DFT results

formula & space group & case & functional & surface energy [J/m^2] \\
\hline
IrZnGa2 & P42/mnm & (101) surface & r2SCAN meta-GGA & 1.5 \\